formula; space group; system; functional; remark; result
CH3NCH adsorbed on the N/Ti-terminated TiN(100) surface; -; -; rev-vdW-DF2; -; "sum of net atomic Bader charges over the adsorbate -0.61 e; adsorbate-induced work function change, one adsorbate per 1.07 nm² -0.01 eV; largest harmonic frequency of the adsorbed species 2974 cm⁻¹"
[WO2Cl2(H2O)2]⁰(aq); -; six-coordinate, distorted octahedral, singlet spin state; ωB97M-V/SMD//B3LYP-D4 with no outer waters; -; "W IAO atomic charge 1.81 e; IAO charge per coordinated Cl (avg.) -0.45 e; ⟨q_IAO⟩ of the H₂O ligands 0.16 e; average partial charge on an oxo oxygen atom from intrinsic atomic orbital analysis -0.61 e; max q_IAO(H) 0.444 e"
amorphous In-Ga oxide (In:Ga = 1:5); -; "O atom (neighbours Ga at 1.88 Å (which has 4 O), Ga at 1.92 Å (4 O), Ga at 1.96 Å (4 O); 1.71 Å from the defect) at an O vacancy (charge +1; the missing O was bonded to 3 Ga; nearest metals Ga at 1.8 Å, Ga at 1.8 Å, Ga at 2.1 Å, Ga at 3.6 Å and Ga at 3.7 Å)"; r2SCAN; "not checked against measurements; a learned potential made the glass; this form is never the stable one in HSE06"; "¹⁷O isotropic hfcc -94.0 MHz; smallest-magnitude principal component of the oxygen-17 hyperfine interaction -85.0 MHz; ¹⁷O hyperfine tensor eigenvalue of second-largest magnitude -86.0 MHz; ¹⁷O hyperfine coupling Azz (largest-magnitude principal value) -111 MHz"
amorphous mixed oxide of indium, gallium and zinc in the atomic proportions 1:3:6; -; "Zn atom (neighbours O at 1.91, 1.91 and 2.06 Å; nearest metal Ga at 2.88 Å; 1.98 Å from the defect) at an O vacancy (charge +1; the missing O was bonded to 1 In, 1 Ga and 2 Zn; nearest metals Ga at 1.9 Å, Zn at 2.0 Å, Zn at 2.3 Å, In at 2.8 Å and Ga at 3.5 Å)"; HSE06 on r2SCAN geometries; "a learned potential made the glass; this form is never the stable one in HSE06"; "integrated s spin density within the atom's PAW sphere 0.036 electrons; p spin population ρp inside the atom's PAW sphere 0.040 electrons; spin-up minus spin-down d occupation in the atom's PAW sphere 0.008 electrons"
Fe(CO)5(s); -; molecular solid crystallizing in C2/c, primitive cell containing 2 formula units; rev-vdW-DF2; "this method missed its lab check on differences between like compounds; melting and decomposition are ignored; this method overstates metal-organics' vapor pressures, on average over tenfold; this functional's sublimation energies depend on the pseudopotentials"; "common logarithm of the equilibrium vapor pressure in Pa at -100 °C -1.0; common logarithm of the equilibrium vapor pressure in Pa at -50 °C 2.5; common logarithm of the equilibrium vapor pressure in Pa at 0 °C 4.7; common logarithm of the equilibrium vapor pressure in Pa at 25 °C 5.5; sublimation temperature at 1 Torr vapor pressure 216 K"
amorphous In-Zn oxide (In:Zn = 2:1); -; "Zn atom (neighbours O at 1.92, 1.97 and 2.07 Å; nearest metal Zn at 2.70 Å; 1.84 Å from the defect) at an O vacancy (charge +1; the missing O was bonded to 1 In and 2 Zn; nearest metals Zn at 1.8 Å, In at 2.1 Å, Zn at 2.5 Å, In at 3.5 Å and In at 3.5 Å)"; r2SCAN; "a learned potential made the glass; this form is never the stable one in HSE06"; "integrated s spin density within the atom's PAW sphere 0.039 electrons; p spin population ρp inside the atom's PAW sphere 0.053 electrons; spin-up minus spin-down d occupation in the atom's PAW sphere 0.011 electrons"
gaseous W(CO)3(NH3); -; name: amminetricarbonyltungsten; ωB97X-D3(BJ); -; "min. W-C distance (centre to ligand) 1.913 Å; longest W–C distance from the central atom to a ligand 1.946 Å; W–N distance 2.301 Å; C-W-C bond angle (min.) 84 °; largest carbon–tungsten–carbon bond angle 86 °; minimum C-W-N angle 112 °"
layered hexagonal GaN doped with 50 cat% Sc, held flat; -; Ga24Sc24N48 SQS supercell, one configuration, coherent with wurtzite (0001) at 0% biaxial strain; r2SCAN+rVV10; -; "effective coordination number of Ga 3.3; average first-shell bond length of Ga 1.907 Å; effective coordination number of Sc 4.3; average first-shell bond length of Sc 2.075 Å; effective coordination number of N 3.6; average first-shell bond length of N 1.981 Å"
a-Si3N4 with 4.3 NH2/nm² and 4.3 NH/nm²; -; "reaction Mo(CO)6 → Mo(CO)5* + CO at a full inhibitor layer of butylamine (bound by BuNH2 → C4H11N*; 1.7 per nm²), less one molecule per cell,, 1.16 nm² surface unit cell"; r2SCAN+rVV10; "not checked against measurements; its edge-sharing tetrahedra may be unusually reactive; one patch of a glass that a learned potential made; the slab has a lower form"; "ΔE‡ relative to the separated reactants 0.56 eV; activation barrier relative to the adsorbed state 1.15 eV; shift of the transition-state energy by the inhibitor, inhibited less uninhibited surface, each at its best site 0.02 eV; energy of the adsorbed products relative to the separated reactants 0.07 eV; reaction energy between isolated reactants and isolated products 0.08 eV"
nitrogen substituting for oxygen in amorphous InGaZnO4 generated with a cooling rate of 3 K/ps; -; O site coordinated by one Ga (1.85 Å), one Zn (1.96 Å) and two In (2.16, 2.38 Å) in the pristine host, Fermi level at CBM, relative to ½N2 and ½O2; DD-PBE0; "a learned potential made the glass; not checked against measurements, and a related check on crystals missed; a single hole may be bound too weakly; one site in one model"; formation energy in charge state 0 5.09 eV
copper dialuminide (CuAl2); I4/mcm; vacancy-mediated migration of Mo, on the Al sublattice, in a pair with one Al vacancy; PBEsol on r2SCAN geometries; "not checked against measurements; activation energies built on it missed their lab check"; "in-plane migration barrier, (110) plane 1.28 eV; upper bound on the barrier to 3D long-range migration, Em 2.83 eV; highest transition-state energy among the impurity hops, referenced to the ground-state impurity–vacancy complex 1.28 eV"
tetragonal (P42/nmc) ZrO2 with Ga on 6.25% of the cation sites and compensating vacancies on 1.56% of the O sites; -; clamped to the polar phase's (111) plane at +3% biaxial strain, in its own lowest orientation, one quasi-random Zr30Ga2O63 cell; r2SCAN+rVV10; the tetragonal cell is distorted, and is tetragonal only on average; "calculated density 5.853 g/cm3; effective infrared-active mode frequency 217 cm⁻¹"
wurtzite gallium(III) nitride; -; antisite N on the Ga sublattice, ground-state configuration in each charge state; r2SCAN; not checked against measurements; "Ω_rel at q = 0 -5.4 Å^3; slope of the defect formation energy versus biaxial strain in the (001) plane (tensile positive) for charge state 0 313 meV/%; strain derivative of the defect formation energy under uniaxial tension along [100], charge state 0 106 meV/%"
electron-attachment-induced fragmentation of vapor-phase CFClI2 into CFClI⁻ and neutral I; -; -; ωB97M-V//ωB97X-D3(BJ); not checked against measurements; Eth (thermochemical, 0 K) -0.52 eV
gaseous ZnMe2(py)⁺; -; doublet, cation of: dimethyl(pyridine)zinc; ωB97X-D3(BJ); -; "highest Hirshfeld spin population on one methyl ligand 0.69; Hirshfeld spin population on the pyridine ligand 0.01"
the gas-phase dissociative electron attachment e⁻ + MoCl2(OEt) → MoCl(OEt)⁻ + Cl; -; -; B2GP-PLYP-D3(BJ)//ωB97X-D3(BJ); not checked against measurements; Eth (thermochemical, 0 K) 2.87 eV
Mo(110) with 8.0 F/nm² on the terrace; -; etch step *MoF3 + *F → MoF4(g) (the Mo is an adatom, and takes F from the terrace), surface unit cell of 1.12 nm²; rev-vdW-DF2//r2SCAN+rVV10; "not checked against measurements; the open-shell product is less sure"; overall activation barrier including product desorption (maximum energy increase from any state to a subsequent one) 3.70 eV
tetragonal (P42/nmc) ZrO2 with Mo on 12.5% of the cation sites and compensating vacancies on 6.25% of the cation sites; -; stress-free, one quasi-random Zr26Mo4O64 cell; r2SCAN+rVV10; the tetragonal cell is distorted, and is tetragonal only on average; "mean Born charge of molybdenum 6.14 e; mean Born charge of zirconium 5.50 e; mean Born charge of oxygen -2.62 e"
gas-phase reaction Ir(thd)(C2H4)2 + H2 → IrH(C2H4)2 + Hthd; -; thd: 2,2,6,6-tetramethyl-3,5-heptanedionato; ωB97M-V//PBE0-D3(BJ); not checked against measurements; "298 K reaction enthalpy 139.4 kJ/mol; free energy change ΔG for the reaction at 298 K, 1 bar 110 kJ/mol; free energy change ΔG for the reaction at 500 K, 1 bar 88 kJ/mol; free energy change ΔG for the reaction at 700 K, 1 bar 68 kJ/mol"
reaction Al(acac)(CH3)* → Al(CH3)* + acac* on Rh(111); -; acac: acetylacetonate; rev-vdW-DF2; -; "Al-O bond length in the transition state (breaking bond) 2.81 Å; ν_imag of the transition state (magnitude, slab frozen) 85 cm⁻¹; q_Bader(ads) at the TS 0.43 e; change in forward activation energy on including zero-point energy -0.05 eV"
β-gallium(III) oxide; C2/m; Ga-site Cu, charge 0, spin 1, on the Ga site with 6 O at a mean 2.00 Å, about Cs symmetry, nucleus: Ga with 6 O at 1.94 to 2.08 Å, 3.04 Å from the atom with the most spin, mean of 2 alike; HSE06; -; "⁶⁹Ga quadrupole coupling constant 11.0 MHz; ηQ 0.16; site spin magnetisation (Voronoi-cell integration) -0.001 electrons; PAW-sphere s spin population of the atom -0.002 electrons; p contribution to the site's PAW-sphere spin magnetisation -0.001 electrons; atomic d spin population ρd (PAW sphere) 0.001 electrons"
HZO (HfZrO4); Pc; O vacancy paired with Zr-site Y, polar orthorhombic phase, Hf and Zr in alternate (001) planes, charge +1, on the O site with 2 Zr at 2.04 to 2.16 Å and 1 Hf at 2.13 Å, atom: Hf with 6 O at 2.02 to 2.16 Å, 2.4 Å from the defect; r2SCAN ΔSCF; "such values missed their lab check, which had only other elements; the frozen core may make Hf's shifts 10 to 20% too large"; "EB(Hf 4f) − EB(Hf 4f, perfect crystal) 0.22 eV; initial-state contribution to the Hf 4f core-level shift relative to the perfect crystal 0.22 eV; final-state contribution to the Hf 4f core-level shift relative to the perfect crystal 0.00 eV"
α-cristobalite SiO2(101) with 4.9 single silanols per nm²; -; etch step (*O)3Si(NH2) + HCl(g) → (*O)3SiCl + NH3(g) (HCl replacing NH2), 1.63 nm² cell; HSE06-D3(BJ)//r2SCAN+rVV10; "not checked against measurements; a lower adsorbed state, with the proton already passed, may exist"; reactant adsorption energy (negative if bound) -0.50 eV
K–V pair (neutral atoms, isolated); -; lowest electronic state found, positive when V carries the partial positive charge; scalar-relativistic r2SCAN; -; "dipole moment with the atoms 1.8 Å apart -3.43 D; dipole moment with the atoms 2 Å apart -5.59 D; dipole moment with the atoms 2.2 Å apart -5.39 D; dipole moment with the atoms 2.4 Å apart -4.99 D; dipole moment with the atoms 2.6 Å apart -5.09 D"